With PBEsol on r2SCAN geometries, we obtain for an isolated Co atom dissolved in a-SiO2 (OH:Si = 1:6) (average of the lowest-energy sites of the cells) (remark: not checked against measurements; the glass is a bond-switching model; charge or spin leaves the guest in some cells; inside a band) a transition level above valence band (+3/+2) of -1.26 eV.